Crystal & Space group & System & Theory & Remark & Result & expt. \\
\hline
Al3BP3As & Pmm2 & +1% biaxial strain in the (001) plane & r²SCAN & - & lattice constant a 3.745 Å; lattice constant b 7.589 Å; lattice constant c 5.295 Å; density 2.865 g/cm³; mean distance to the nearest neighbour 2.216 Å; shortest distance from B to its first shell of neighbours 2.020 Å & - \\
Hf2S & P63/mmc & +2.4% biaxial strain in the (10-10) plane, other dimensions held & LDA & - & energy relative to the unstrained cell 22.91 meV/atom; mean in-plane stress, positive in tension 8.017 GPa & - \\
WRu2Cu & Pmmm, No. 47 & - & PBEsol & - & lowest optical phonon at the zone centre (negative if imaginary) 70.86 cm⁻¹; resistivity from phonons at 300 K (in the basal plane) 15.08 μΩ cm; resistivity from phonons at 300 K (along c) 43.48 μΩ cm; electron-phonon coupling constant λ 0.280; electrons' mean free path at 300 K 8.172 nm & - \\
ordered LiBS0.5TeSe0.5 & C2, No. 5 & - & r²SCAN & without LO-TO splitting & highest zone-center phonon frequency 623 cm-1 & - \\
CsRb2As & Fm-3m & - & PBEsol & - & mean electron effective mass 0.12 m_e & - \\
CaPtGeSi2 & I4mm, No. 107 & cell parameters taken from CaNiGeSi2 & r²SCAN & - & lowest optical phonon at the zone centre (negative if imaginary) 101.7 cm⁻¹ & - \\
YCo2NiB & P4/mmm, No. 123 & - & r²SCAN & - & lowest optical phonon at the zone centre (negative if imaginary) 75.41 cm⁻¹ & - \\
ordered KTa0.5Nb0.5O3 & Imm2, No. 44 & under biaxial strain of +2% in the (010) plane & PBEsol & - & lowest optical phonon at the zone centre (negative if imaginary) 135.2 cm⁻¹; mean electronic relative permittivity 5.114; long-wavelength refractive index (mean over directions) 2.261 & KTa0.5Nb0.5O3 (alloy): refractive index 2.275 (film, at 488 nm) \\